Simulation summary

heavily doped AlAs (F-43m) with 3.12% substitution of Al by C ([C] = 6.8×10²⁰ cm⁻³), periodic array of neutral dopants, at the undoped r2SCAN lattice, no spin-orbit coupling
functional: LAK on r2SCAN geometries
remark: not checked against measurements
share of the conduction band edge on C: 5.6 %
spin splitting of the conduction band edge (minority minus majority): 0.043 eV